DFT results

[r²SCAN] Bi-doped Σ7 (321)[-111] symmetric tilt grain boundary in fcc Cu, lowest-energy site, one solute atom per 0.96 nm²: shortest Bi-Cu distance from the solute = 2.65 Å, net atomic charge of the Bi solute (Bader) = 0.22 e, atomic volume of the Bi solute (Voronoi) = 15.4 Å3